DFT (PBEsol) gives a (110)-oriented surface of VIr₂Zn (P4/mmm) (3.9 Å thick) a DOS near EF (about ±0.2 eV) of 0.789 states/eV per atom.

hybrid DFT (HSE06) gives Mg₈PSe₇ (Immm) (near pair) a computed width of the largest electronic gap close to EF of 2.383 eV, a computed occupied-unoccupied gap of 2.383 eV and a binding energy Eb of the defect pair (negative for attraction) of -0.824 eV.

rMS-RPBEl gives Al₅As₃Se₃ (Pmm2) a cell volume per atom of 25 Å^3/atom.

DFT (PBEsol) gives AuAg₈ (I4/mmm) a cell volume per atom of 17 Å^3/atom.

PBE0 predicts that Ba₄CoTaO₈ (Cmmm) (remark: doubtful) has a computed width of the largest electronic gap close to EF of 3.570 eV.

DFT (r2SCAN) gives AuAgGe₄P₄ (P2/c) a lattice constant a of 6.380 Å, a lattice parameter b of 3.994 Å, a unit cell dimension c of 16.46 Å, a calculated density of 6.127 g/cc, a mean NN distance of 2.371 Å and a lattice parameter β (conventional cell) of 111.6 °.

DFT (r2SCAN) predicts that a (11-20)-oriented surface of TiBiSe₂ (P-6m2) (5.2 Å thick) has a γ_surf of 0.5 J m-2.

DFT (PBEsol) gives CrNi5Zn4 (P4/mmm) a bulk modulus B of 187 GPa.

r2SCAN+D3(BJ) predicts that the (0001) surface of Cu (R-3m) (12.4 Å film) has a DOS near EF (about ±0.2 eV) of 0.305 states/eV per atom.

rVV10 gives a sheet of 1T-PdSe₂ (1-layer) a ΔHf of -0.1 eV per atom.

hybrid DFT (HSE06) gives ZnRhF₆ (R-3) a computed VBM–CBM gap of 2.2 eV.

MACE-MPA-0 (machine-learned potential) gives RuCoNi (I4mm) a modulus of rigidity (Hill average) of 120.9 GPa, an aggregate Young's modulus Y (VRH) of 308.0 GPa, a C11 of 387.8 GPa, a C12 of 123.4 GPa, a C13 of 170.2 GPa and a C33 of 340.3 GPa.